Crystal & Space group & Theory & Volume per atom [Å3/atom] \\
\hline
Li5AlSi2O8 & C2 & r2SCAN & 10.1 \\
Ra2CaReO6 & Fm-3m & r2SCAN & 15.2 \\